| compound | space group | method | result |
|---|---|---|---|
| rhombohedral UBi | No. 166 | r2SCAN+rVV10 | interband part of Im ε(ω) at a photon energy of 0.5 eV 25; interband part of Im ε(ω) at a photon energy of 0.75 eV 17; interband part of Im ε(ω) at a photon energy of 1 eV 13; interband part of Im ε(ω) at a photon energy of 1.25 eV 12; interband part of Im ε(ω) at a photon energy of 1.5 eV 12; interband part of Im ε(ω) at a photon energy of 2 eV 10 |
| SrPt5Ga3 | Cmcm | DFT-r2SCAN | interband part of Im ε(ω) at a photon energy of 3 eV 11; interband part of Im ε(ω) at a photon energy of 5 eV 4.9 |
| monoclinic PdAgSb$_4$ | No. 14 | DFT-r2SCAN | interband part of Im ε(ω) at a photon energy of 3 eV 15; interband part of Im ε(ω) at a photon energy of 5 eV 4.1 |
| monoclinic Y$_4$Ni$_2$Ge$_4$Bi | No. 12 | DFT-r2SCAN | interband part of Im ε(ω) at a photon energy of 0.5 eV 49; interband part of Im ε(ω) at a photon energy of 0.75 eV 53; interband part of Im ε(ω) at a photon energy of 1 eV 38; interband part of Im ε(ω) at a photon energy of 1.25 eV 29; interband part of Im ε(ω) at a photon energy of 1.5 eV 23; interband part of Im ε(ω) at a photon energy of 2 eV 19 |
| orthorhombic Mg$_2$Pt | No. 62 | DFT-r2SCAN | interband part of Im ε(ω) at a photon energy of 0.5 eV 56; interband part of Im ε(ω) at a photon energy of 0.75 eV 38; interband part of Im ε(ω) at a photon energy of 1 eV 28; interband part of Im ε(ω) at a photon energy of 1.25 eV 29; interband part of Im ε(ω) at a photon energy of 1.5 eV 26; interband part of Im ε(ω) at a photon energy of 2 eV 14 |
| tetragonal Ti$_2$RhCu | No. 139 | DFT-r2SCAN | interband part of Im ε(ω) at a photon energy of 3 eV 14; interband part of Im ε(ω) at a photon energy of 5 eV 12 |
| orthorhombic La$_4$AgGaO | No. 63 | DFT-r2SCAN | interband part of Im ε(ω) at a photon energy of 0.5 eV 45; interband part of Im ε(ω) at a photon energy of 0.75 eV 45; interband part of Im ε(ω) at a photon energy of 1 eV 36; interband part of Im ε(ω) at a photon energy of 1.25 eV 34; interband part of Im ε(ω) at a photon energy of 1.5 eV 24; interband part of Im ε(ω) at a photon energy of 2 eV 16 |
| orthorhombic BaIn$_2$GaSn | No. 44 | DFT-r2SCAN | interband part of Im ε(ω) at a photon energy of 3 eV 16; interband part of Im ε(ω) at a photon energy of 5 eV 4.6 |
| hexagonal DyHg$_2$ | No. 191 | DFT-r2SCAN | interband part of Im ε(ω) at a photon energy of 3 eV 13; interband part of Im ε(ω) at a photon energy of 5 eV 7.9 |
| monoclinic Ti$_5$MoC$_6$ | No. 12 | DFT-r2SCAN | interband part of Im ε(ω) at a photon energy of 3 eV 25; interband part of Im ε(ω) at a photon energy of 5 eV 12 |
| Cu2Zn2Ga | C2/m | DFT-r2SCAN | interband part of Im ε(ω) at a photon energy of 0.5 eV 59; interband part of Im ε(ω) at a photon energy of 0.75 eV 33; interband part of Im ε(ω) at a photon energy of 1 eV 28; interband part of Im ε(ω) at a photon energy of 1.25 eV 26; interband part of Im ε(ω) at a photon energy of 1.5 eV 26; interband part of Im ε(ω) at a photon energy of 2 eV 20 |
| Zr3BN | Cmcm | DFT-r2SCAN | interband part of Im ε(ω) at a photon energy of 3 eV 11; interband part of Im ε(ω) at a photon energy of 5 eV 9.0 |
| tetragonal La$_4$SnBi$_2$Te | No. 119 | r2SCAN+rVV10 | interband part of Im ε(ω) at a photon energy of 0.5 eV 29; interband part of Im ε(ω) at a photon energy of 0.75 eV 16; interband part of Im ε(ω) at a photon energy of 1 eV 13; interband part of Im ε(ω) at a photon energy of 1.25 eV 12; interband part of Im ε(ω) at a photon energy of 1.5 eV 11; interband part of Im ε(ω) at a photon energy of 2 eV 10 |
| tetragonal FeCo$_2$ | No. 139 | DFT-r2SCAN | interband part of Im ε(ω) at a photon energy of 3 eV 22; interband part of Im ε(ω) at a photon energy of 5 eV 4.6 |
| La2Mg4NiAu | Amm2 | DFT-r2SCAN | interband part of Im ε(ω) at a photon energy of 0.5 eV 65; interband part of Im ε(ω) at a photon energy of 0.75 eV 43; interband part of Im ε(ω) at a photon energy of 1 eV 30; interband part of Im ε(ω) at a photon energy of 1.25 eV 24; interband part of Im ε(ω) at a photon energy of 1.5 eV 27; interband part of Im ε(ω) at a photon energy of 2 eV 23 |
| tetragonal V$_4$Zn | No. 139 | DFT-r2SCAN | interband part of Im ε(ω) at a photon energy of 0.5 eV 74; interband part of Im ε(ω) at a photon energy of 0.75 eV 48; interband part of Im ε(ω) at a photon energy of 1 eV 43; interband part of Im ε(ω) at a photon energy of 1.25 eV 37; interband part of Im ε(ω) at a photon energy of 1.5 eV 29; interband part of Im ε(ω) at a photon energy of 2 eV 24 |
| Pd2IrTe6 | C2/m | r2SCAN+rVV10 | interband part of Im ε(ω) at a photon energy of 0.5 eV 31; interband part of Im ε(ω) at a photon energy of 0.75 eV 27; interband part of Im ε(ω) at a photon energy of 1 eV 24; interband part of Im ε(ω) at a photon energy of 1.25 eV 27; interband part of Im ε(ω) at a photon energy of 1.5 eV 26; interband part of Im ε(ω) at a photon energy of 2 eV 16 |
| ZrNbNi | P21/m | DFT-r2SCAN | interband part of Im ε(ω) at a photon energy of 0.5 eV 73; interband part of Im ε(ω) at a photon energy of 0.75 eV 56; interband part of Im ε(ω) at a photon energy of 1 eV 57; interband part of Im ε(ω) at a photon energy of 1.25 eV 47; interband part of Im ε(ω) at a photon energy of 1.5 eV 39; interband part of Im ε(ω) at a photon energy of 2 eV 26 |
| rhombohedral Sr$_2$MgAl$_3$ | No. 166 | DFT-r2SCAN | interband part of Im ε(ω) at a photon energy of 0.5 eV 40; interband part of Im ε(ω) at a photon energy of 0.75 eV 36; interband part of Im ε(ω) at a photon energy of 1 eV 36; interband part of Im ε(ω) at a photon energy of 1.25 eV 25; interband part of Im ε(ω) at a photon energy of 1.5 eV 19; interband part of Im ε(ω) at a photon energy of 2 eV 15 |
| tetragonal Ni$_{12}$SnSb$_3$ | No. 123 | DFT-r2SCAN | interband part of Im ε(ω) at a photon energy of 3 eV 8.7; interband part of Im ε(ω) at a photon energy of 5 eV 8.9 |
| Sr2Pd3CuAl4 | P-4m2 | DFT-r2SCAN | interband part of Im ε(ω) at a photon energy of 3 eV 3.9; interband part of Im ε(ω) at a photon energy of 5 eV 4.8 |
| Y3As2Se | P-3m1 | DFT-r2SCAN | interband part of Im ε(ω) at a photon energy of 3 eV 8.2; interband part of Im ε(ω) at a photon energy of 5 eV 9.0 |
| Y2Rh4AlGe3 | P-4m2 | DFT-r2SCAN | interband part of Im ε(ω) at a photon energy of 0.5 eV 65; interband part of Im ε(ω) at a photon energy of 0.75 eV 43; interband part of Im ε(ω) at a photon energy of 1 eV 35; interband part of Im ε(ω) at a photon energy of 1.25 eV 23; interband part of Im ε(ω) at a photon energy of 1.5 eV 19; interband part of Im ε(ω) at a photon energy of 2 eV 14 |
| monoclinic Y$_4$PtTe$_2$S | No. 10 | r2SCAN+rVV10 | interband part of Im ε(ω) at a photon energy of 3 eV 7.0; interband part of Im ε(ω) at a photon energy of 5 eV 9.1 |